Computed values

[rev-vdW-DF2] layer of NO adsorbed on the silicon-terminated (210) face of TiSi (indexed with b < c < a), 0.97 nm² cell (remark: at best metastable in rev-vdW-DF2): work function Φ at 5.1 nm⁻² = 6.03 eV, average Bader charge per adsorbate at a coverage of 5.1 nm⁻² = -1.65 e, work function Φ at 6.2 nm⁻² = 6.13 eV, average Bader charge per adsorbate at a coverage of 6.2 nm⁻² = -1.64 e
[vdW-DF2] benzene adsorbed on Ir(111), with a quarter layer of O in fcc hollows (2×2), coverage 0.98 per nm², intact (remark: not checked against measurements; a bond of the surface opens): adsorption energy E_ads (negative = exothermic) = 0.51 eV
[HSE06 on r2SCAN geometries] In-Ga-O in the amorphous phase (In:Ga at. ratio 1:2), O atom (bonded to 2 In and 1 Ga; 3.14 Å from the defect) at an O vacancy (charge +2; the missing O was bonded to 1 In and 2 Ga; nearest metals In at 1.9 Å, Ga at 2.0 Å, Ga at 2.1 Å, In at 3.3 Å and In at 3.4 Å) (remark: such values missed their lab check; a learned potential made the glass; includes a lasting rearrangement of the glass): NQCC C_Q for ¹⁷O = 2.84 MHz
[rev-vdW-DF2//r2SCAN+rVV10] bulk NiCl2 (R-3m), etch reaction NiCl2(s) + Hhfac(g) → NiCl(hfac)(g) + HCl(g) (remark: only r2SCAN+rVV10 has a lab check's verdict): overall reaction energy per removed atom = 1.92 eV
[r2SCAN meta-GGA] In-Ga-O in the amorphous phase (In:Ga at. ratio 1:5), 12 non-hydroxyl O atoms (those within 4 Å of the defect) at interstitial H (charge -1; as a hydroxyl; nearest metals Ga at 2.5 Å, In at 2.5 Å, Ga at 2.5 Å, Ga at 2.8 Å and In at 2.9 Å) (remark: not checked against measurements; a learned potential made the glass; metals trap two of the electrons, and in HSE06 such forms are almost never as stable as charge +1; without the cell's charged background, about 0.2 eV higher per unit of positive charge): mean initial-state O 1s core-level shift (CLS) in binding energy vs. the same atoms without the defect = -0.04 eV
[r2SCAN+rVV10] a shorted capacitor of tetragonal (P4mm) PbZr0.5Ti0.5O3 (001) between Pt(001) electrodes, 17 cation planes thick, ending in PbO, ordered alloy, fcc Pt strained to fit the film, abrupt single-domain model (remark: not checked against measurements): principal strain ε_min of the electrode constrained to the film lattice (negative if compressive) = 1.3 %, max. principal electrode strain for lattice matching to the film (tensile > 0) = 1.3 %
[rev-vdW-DF2] BN(C(CH3)(NCH3))(CH3) adsorbed on Co(0001): shortest adsorbate-to-substrate B–Co bond distance = 1.92 angstrom, shortest adsorbate-to-substrate N–Co bond distance = 2.00 angstrom, d_B–N of the adsorbed species = 1.45 angstrom, longest intra-adsorbate N-C bond length = 1.46 angstrom, C–C bond distance in the adsorbate = 1.50 angstrom
[r2SCAN on HSE06 geometries] alpha-quartz SiO2, C substituting for O next to N substituting for O (C(O)–N(O)), charge 0, spin 1/2, about C1 symmetry, nucleus: Si with 4 O at 1.61 Å, 4.4 Å from the atom with the most spin: spin density integrated over the atom's Voronoi cell = 0.002 electrons
[r2SCAN meta-GGA] Cl interstitial defect in a low-density amorphous InGaZnO4 network (5.53 g cm⁻³), at a site where it rests at charge -1 as a chloride ion, with Cl bonded to Zn at 2.24 Å, Zn at 2.36 Å, Fermi level at the conduction band minimum, against ½Cl2 (remark: a learned potential made the glass; not checked against measurements; one site in one model): defect formation energy E^f[X^q] for q = -1 = -1.39 eV
[HSE06 hybrid DFT] monoclinic HfO2, P substituting for O (P(O)), charge 0, spin 1/2, on the O site with 3 Hf at a mean 2.08 Å, about C1 symmetry, nucleus: O with 3 Hf at 2.06 to 2.17 Å, 2.59 Å from the atom with the most spin (remark: this charge is never the stable one): isotropic ¹⁷O HFCC = -13.6 MHz, electron–nuclear dipolar coupling constant T for ¹⁷O (A∥ = A_iso + 2T) = -5.79 MHz, spin density integrated over the atom's Voronoi cell = 0.036 electrons, s contribution to the site's PAW-sphere spin magnetisation = 0.002 electrons, site-projected net spin of p character (PAW sphere) = 0.028 electrons
[LAK with a full core hole on r2SCAN geometries] In-Zn-O in the amorphous phase (In:Zn at. ratio 1:1), O atom (neighbours Zn at 1.94 Å (which has 4 O), In at 2.13 Å (6 O), In at 2.14 Å (6 O), Zn at 2.18 Å (5 O)), defect-free, quenched sample 2, 1 eV broadening, energy scale calibrated to ZnO's measured peak (remark: not checked against measurements; a learned potential made the glass): O K-edge XAS peak cross-section (1st of 2 peaks) = 0.75 Mb, cross section at the 2nd of 2 maxima in the O K-edge NEXAFS = 0.93 Mb
[r2SCAN+rVV10] Ir adatom on free-standing single-layer 1H-MoS2 containing three empty S columns about one ring, where it lands, in a periodic sheet of 75 atoms: E_HOMO − E_vac (atom side) = -5.54 eV, LUMO energy relative to the vacuum level on the atom's side = -5.20 eV